Task: estimate the r2SCAN molecular dynamics result for the recoil ejection of HfCl2 from the surface of a-HfO₂ carrying 6.7 OH nm⁻², 3.3 nm⁻² of which were then replaced by Cl (one trajectory at a recoil energy of 19.18 eV, collective outward-normal kick to HfCl₂ including bridging ligands, 5 Hf-O and 2 Cl-Hf surface bonds, Hf 3.39 Å below the highest atom, 1.19 nm² cell, 0 K, departing species defined as the kicked atoms and any ligands hanging on them, excluding any that split off) (remark: may be off, as the trajectory didn't conserve energy well; a learned potential made the glass).
Answer: force pulling the departing fragment back (at 14.8 fs) 8.59 eV/Å, force pulling the departing fragment back (at 29.8 fs) 7.76 eV/Å, force pulling the departing fragment back (at 46.3 fs) 5.02 eV/Å, force pulling the departing fragment back (at 67.3 fs) 1.93 eV/Å, force pulling the departing fragment back (at 88.3 fs) 1.74 eV/Å and force pulling the departing fragment back (at 112.3 fs) 4.69 eV/Å